Simulation summary

When trigonal Cd3Zn3S5Se (P3m1) is calculated with LDA (remark: doubtful: it includes the strain energy of another functional's geometry), the E_form is -0.72 eV atom⁻¹. We ran HSE06 on monoclinic VSb4 (C2/c) (remark: doubtful: it relaxed to a cell whose proportions differ from the given one's by over 8%) and found that its E_form is -0.18 eV atom⁻¹. We ran PBEsol on V4SiTe8 (F-43m) and found that its E_form is -0.29 eV atom⁻¹. When rhombohedral LiCdSeCl (R3m) is calculated with HSE06 (remark: doubtful: it includes the strain energy of another functional's geometry), the E_form is -1.25 eV atom⁻¹. When orthorhombic Sc3InYN5 (Imm2) is calculated with r2SCAN, the E_form is -1.65 eV atom⁻¹. When hexagonal RbScTe2 (P63/mmc) is calculated with BEEF-vdW, the E_form is -1.25 eV atom⁻¹. We ran r2SCAN on tetragonal BeZnSe2 (I-42d) and found that its E_form is -0.88 eV atom⁻¹. When monoclinic Sc2Co2RuIr (C2/m) is calculated with r2SCAN, the E_form is -0.52 eV atom⁻¹. We ran GAM on cubic KBaTi2O6 (Fm-3m) (remark: doubtful) and found that its E_form is -2.29 eV atom⁻¹. We ran N12 on VAu (P4/nmm) (remark: doubtful) and found that its E_form is 0.05 eV atom⁻¹. We ran rVV10 on tetragonal ordered In0.6Al0.4P (I-4m2) and found that its E_form is -0.38 eV atom⁻¹. When tetragonal Ti5Rh (P4/mmm) is calculated with rSCAN (remark: doubtful: it includes the strain energy of another functional's geometry), the E_form is -0.28 eV atom⁻¹.